Computed values

At the B2GP-PLYP-D3(BJ)//ωB97X-D3(BJ) level, the gas-phase ion-pair formation e⁻ + SnF4(NCMe) → SnF3(NCMe)⁺ + F⁻ + e⁻ (NCMe: acetonitrile) (remark: not checked against measurements) shows a 0 K thermochemical limit for the reaction of 8.76 eV.
At the LAK on r2SCAN geometries level, an O atom (bonded to 2 Ga and 1 Zn at 1.82 to 1.96 Å) in underdense amorphous InGaZnO4 of density 5.53 g/cm³ (defect-free, quenched sample 8) (remark: such values missed their lab check; a learned potential made the glass) shows a C_Q(¹⁷O) of 3.96 MHz.
According to PBE0-D3(BJ)//ωB97X-D3(BJ), gaseous SnMe2(NH2)2 (name: diamidodimethyltin) (remark: not checked against measurements) has an ionization energy without geometry relaxation of 8.38 eV and an AIE of 7.82 eV.
According to rev-vdW-DF2//r2SCAN+rVV10, the reaction O-H* + SiMe3(NHSiMe3) → O-SiMe2(NHSiMe3)* + CH4 (first ligand exchange) on α-cristobalite SiO2(101) with a single-silanol density of 4.9 nm⁻² (1.63 nm² cell) (remark: r2SCAN+rVV10 missed its lab check on barriers) has an energy barrier relative to the adsorbed reactants of 1.74 eV, a ΔE‡ relative to separated reactants of 0.85 eV, a reverse barrier from the adsorbed products of 3.08 eV and an effective activation barrier E_eff (maximum height of any state above any preceding state, desorption included) of 1.74 eV.
At the r2SCAN+rVV10 level, ZrO2 in the polar orthorhombic phase (space group Pca2_1, No. 29) with uncompensated V_O on 6.25% of O sites (stress-free, Zr32O60 cell) shows a cell volume normalized per cation site of 33.61 Å³ and an average anion off-centring along the polar direction, relative to the fluorite sites of 0.328 Å.
According to r2SCAN + a Boltzmann size-effect model, AlB2-type scandium diboride (averaged over orientations, single crystal with fully diffuse surfaces) (remark: not checked against measurements; its bulk resistivity comes from a calculation that missed its lab check) has a resistivity at 295 K for a film thickness of 5 nm of 18.3 μΩ cm, a resistivity at 295 K for a film thickness of 10 nm of 13.6 μΩ cm, a resistivity at 295 K for a film thickness of 20 nm of 11.0 μΩ cm and a resistivity at 295 K for a film thickness of 50 nm of 9.38 μΩ cm.
According to B2GP-PLYP-D3(BJ)//ωB97X-D3(BJ), gaseous CoMe(CO)2 (name: dicarbonyl(methyl)cobalt) (remark: not checked against measurements) has an ionization energy without geometry relaxation of 8.28 eV, an EA_v of 0.71 eV, an EA_ad of 1.00 eV and a vertical electron detachment energy of the anion of 1.12 eV.
According to transition-state theory on rev-vdW-DF2//r2SCAN+rVV10, the reaction WF6 → WF5* + F* (opening one of the surface's Si-N bonds) on a-Si3N4 slab terminated by NH2 (4.3 nm⁻²) and NH (4.3 nm⁻²) (1.16 nm² cell, gas at 10 Pa) (remark: this method missed its lab check on sticking probabilities; a higher saddle may lie on the way; an unconfirmed saddle; its edge-sharing tetrahedra may be unusually reactive; one patch of a glass that a learned potential made; the adsorbed molecule has a nearly broken bond; the slab has a lower form; with estimated vibrations) has an Arrhenius activation energy of the surface reaction starting from the adsorbed state at 250 °C of 0.72 eV, a log10 of the first-order rate constant for reaction of the adsorbed species, in s⁻¹, at 250 °C of 9.0 and a base-10 logarithm of the per-site forward rate in s⁻¹ at 250 °C, assuming no reverse reaction of 2.9.
According to rev-vdW-DF2 with HSE06 band edges, the Ni_Zn defect in ZnTe (zinc telluride) (with the pure elements as reservoirs) (remark: not checked against measurements) has a defect formation energy at mid-gap of 1.29 eV and a lowest-formation-energy charge state at midgap of -1 e.
According to HSE06 ΔSCF on r2SCAN geometries, an In atom (neighbours O at 2.05, 2.17, 2.19, 2.21 and 2.37 Å; H at 1.89 Å; nearest metal Ga at 3.11 Å; 1.89 Å from the defect) at an O vacancy holding two H (charge +2; as one H on metal and a hydroxyl; the missing O was bonded to 3 In and 1 Ga; nearest metals In at 2.1 Å, Ga at 2.1 Å, In at 2.4 Å, In at 2.6 Å and In at 3.3 Å) in amorphous oxide of In and Ga in the atomic ratio 2:1 (remark: not checked against measurements; a learned potential made the glass; without the cell's charged background, about 0.2 eV higher per unit of positive charge) has a core-electron binding energy shift ΔCEBE of In 3d from the In mean in the defect-free film of 0.14 eV.
According to r2SCAN ΔSCF on r2SCAN+rVV10 geometries, a C atom (in C2H5Zn; bonded to 3 H and C) of reacted ZnEt2 (split into C2H5Zn (on Ir) and C2H5 (on Ir)) on bare Ir(111) (coverage 0.98 per nm²) (remark: its lab check passed, but had no case like this; other products may be lower) has a C 1s BE (vs. E_F, one-point calibration to experiment) of 283.69 eV.
At the r2SCAN ΔSCF on r2SCAN+rVV10 geometries level, an O atom (in a molecule with no bond to the surface; bonded to Ru; one of 4 alike) of intact adsorbed RuO4 on amorphous Al2O3 with 7.2 OH groups/nm² (coverage 0.90 per nm²) (remark: its lab check passed, but had no case like this; one small patch, and a learned potential made the glass; the surface is metastable, as it has a lower form) shows an O 1s core-level shift excluding final-state screening, relative to the same line of the substrate of 2.59 eV.
According to RPBE on r2SCAN geometries, W_Ta in a-TaN (mean over sites) (remark: not checked against measurements; a learned potential made the glass; some hops don't start from their lowest state; sites were chosen for an easy hop of the host's atom) has a vacancy-mediated migration barrier into an adjacent Ta vacancy of 1.37 eV.
At the r2SCAN+rVV10 with HSE06 band edges level, interstitial W in zinc-blende InP [F-43m] (remark: a lower state may be missing; spin-orbit coupling matters here, and is left out; less sure for a partly filled d or f shell) shows a double donor level (1+/2+) above E_v of 0.86 eV and a double donor level (1+/2+) below E_c of 0.55 eV.
According to B2GP-PLYP-D3(BJ)//ωB97X-D3(BJ), the gas-phase dissociative ionization e⁻ + InMe(NiPr2) → InMe + NiPr2⁺ (rearranged) + 2 e⁻ (remark: not checked against measurements) has a 0 K thermochemical limit for the reaction of 6.13 eV.
According to B2GP-PLYP-D3(BJ)//ωB97X-D3(BJ), the gas-phase dissociative ionization e⁻ + Ru(CO)4(OH2) → Ru(CO)3(OH2)⁺ + CO + 2 e⁻ (remark: not checked against measurements) has a 0 K thermochemical limit for the reaction of 8.30 eV.
According to HSE06 hybrid DFT, the I_C defect in 4H-silicon carbide (on the 2b site with 4 Si neighbours at a mean 1.88 Å) has a 0–0 transition energy for hole capture starting from charge state +2 of 1.75 eV, an E_rel (h⁺ capture at q = +2) of 0.44 eV, an average vibrational quantum for hole capture by a center of charge +2 of 73 meV, a lower bound on the Huang–Rhys factor S for hole capture in charge state +2 of 6.0, a ΔE_b (classical, nonradiative hole capture, q = +2) of 0.99 eV and a PL band maximum ħω_max for radiative capture of a VBM hole in charge state +2 of 1.32 eV.
According to TASK on r2SCAN geometries, 3C-SiC (F-43m) with In on 1.56% of the C sites (7.6×10²⁰ cm⁻³) (periodic array of neutral dopants, at the undoped r2SCAN lattice, no spin-orbit coupling) (remark: not checked against measurements) has a total magnetization per dopant atom of 1 μ_B, a magnetic moment of the indium atom of 0.28 μ_B and a spin moment on the atoms adjacent to In of 0.19 μ_B.
At the HSE06 hybrid DFT level, wurtzite Al0.75Sc0.25N in which Zn replaces 18.8% of the cations and 6.25% of the N sites are left vacant for charge compensation (stress-free, one quasi-random Al27Sc12Zn9N45 cell, single domain) (remark: the same calculation in r2SCAN+rVV10 missed its lab check) shows a piezoelectric strain constant d33 of 18.8 pm/V, a piezoelectric strain constant d31 of -6.6 pm/V, a piezoelectric strain constant d15 of -2.5 pm/V and a thin-film piezoelectric coefficient d33,f along c, substrate-clamped of 11.13 pm/V.
At the RPBE//rev-vdW-DF2 level, the reaction MoO2Cl2* → MoOCl2* + O* on Mo(110) precovered with 10.7 Si per nm² (1.12 nm² cell) (remark: the barrier may be too high, as the path starts above the reactants' lowest state; the saddle has no imaginary mode on a rigid slab; the surface itself rearranges) shows an energy of the activated complex relative to the reactant in the gas phase of -0.28 eV and a transition-state energy relative to that on the clean surface, both referenced to the gas phase of 2.53 eV.
According to optB88-vdW//rev-vdW-DF2, the reaction Rh(cod)(Cp)* + O* → Rh(cyclo[CH2CH2CHCHCH2CHCHCH])(Cp)* + OH* on Rh(111) precovered with 5.1 O per nm² (1.57 nm² cell, cod: 1,5-cyclooctadiene) (remark: the same calculation in rev-vdW-DF2 missed its lab check on clean surfaces' barriers; the clean surface's cell may differ in width; it binds differently on the clean surface) has a transition-state energy relative to that on the clean surface, both referenced to the gas phase of 0.46 eV.
At the rev-vdW-DF2 level, one Au atom on free-standing monolayer 1H-NbS2 with one S vacancy in the upper face (where it lands from above) (remark: the same calculation in r2SCAN+rVV10 missed its lab check) shows a z (mid-plane of the sheet = 0) of 1.77 Å.
According to r2SCAN meta-GGA, a freestanding (0001) thin film (t = 2.41 nm) of WC (tungsten carbide) [No. 187] (17 atomic layers, both faces W-terminated) has a relaxed d_1,2 (top layer = 1) of 1.356 Å, a relaxed d_2,3 (top layer = 1) of 1.447 Å and a relaxed d_3,4 (top layer = 1) of 1.409 Å.
According to r2SCAN-D4//ωB97X-D3(BJ), the gas-phase ion-pair formation e⁻ + GaMe2(OCH2CF3) → GaMe(OCH2CF3)⁺ + CH3⁻ + e⁻ (remark: not checked against measurements) has a 0 K thermochemical limit for the reaction of 9.67 eV.
At the RPBE on r2SCAN geometries level, Cu migration by the vacancy mechanism in Nb [Im-3m] (on Nb's site, paired with a vacancy of Nb) (remark: the same calculation in r2SCAN missed its lab check on differences between solutes) shows a diffusion activation energy at the equilibrium vacancy concentration of 3.27 eV and an activation energy of diffusion at a fixed vacancy concentration of 0.66 eV.
At the RPBE//r2SCAN+rVV10 level, the reaction H2S(g) → S(surface) + H2(g) on initially bare Al(111), after adsorbing 14.5 S per nm² (0.83 nm² cell) (remark: r2SCAN+rVV10 missed its lab check; a rebuilt layer, which a real surface needn't reach) shows a coverage-averaged reaction energy, 0 → this coverage of -1.32 eV.
At the r2SCAN+rVV10 level, a polar o-phase (Pca21) Hf0.5Zr0.5O2 (100) film with 2 layers of metal ions and vacuum on both sides (polar axis c, Hf and Zr in alternate planes, with 2 × (O replaced by 2 F) on each face per 26 Å² cell) (remark: not checked against measurements) shows a Δd_1,2/d_bulk (cation layers counted from the positive-polarization face) of 1.7 %.
According to rev-vdW-DF2, an ordered monolayer of the thiol C11H22S (R-SH → RS* + ½ H2, R = undec-10-enyl) on bare W(110) (3.54 molecules per nm², 1 per cell) (remark: this kind of calculation missed its lab check) has a height of the monolayer's topmost atom above that of the uncoated surface, excluding hydrogen atoms of 11.2 Å.
At the DFT-LDA level, Ruddlesden-Popper Sr2TiO4 with Sr-site Ca substitution (x = 1/4 per formula unit) (stress-free, space group Cm, the ideal Ruddlesden-Popper cell's axes a ≤ b) (remark: the same calculation in r2SCAN+rVV10 missed its lab check; the cell is polar, so this may be a frozen ferroelectric's response) shows a soft-mode frequency along the a axis of 143 1/cm, a frequency of the b-polarised soft phonon of 148 1/cm, a soft-mode frequency (E ∥ c) of 228 1/cm, a soft-mode dielectric strength normalised to the sum over all polar phonons (E ∥ a) of 0.14, a soft-mode fraction of the ionic dielectric tensor component ε_ion,bb of 0.30 and a soft-mode fraction of the ionic dielectric constant along c of 0.21.
According to harmonic transition-state theory on RPBE//rev-vdW-DF2, the reaction RuCp2* → Ru(Cp)* + (Cp)* on Ru(0001) precovered with 7.5 H per nm² (1.59 nm² cell) (remark: DFT didn't follow the whole path; may be too fast, as any rise to the separated fragments isn't counted) has a log10(reaction probability per collision from the gas) at 300 °C, site blocking by the layer ignored of -22.9.
According to r2SCAN+rVV10, Zn-substituted m-phase Hf0.5Zr0.5O2 (P21/c) with a Zn cation fraction of 9.38% and a compensating O-vacancy fraction of 4.69% (stress-free, one quasi-random Zr15Hf14Zn3O61 cell) (remark: not checked against measurements) has a minimum pseudocubic lattice parameter of 5.137 Å, a second-longest pseudocubic lattice parameter of 5.152 Å and a largest of the three pseudocubic cell lengths of 5.299 Å.
According to a collision-limit estimate on r2SCAN-D4//PBE0-D3(BJ), the gas-phase reaction IrCp(CO)(NCMe) → IrCp(CO) + MeCN (NCMe: acetonitrile) (remark: not checked against measurements; a ground state's spin is unsure) has a log10 of an upper bound on the high-pressure rate constant in s⁻¹ at 200 °C of 0.5, a log10 of an upper bound on the high-pressure rate constant in s⁻¹ at 300 °C of 3.6 and a log10 of an upper bound on the high-pressure rate constant in s⁻¹ at 400 °C of 5.8.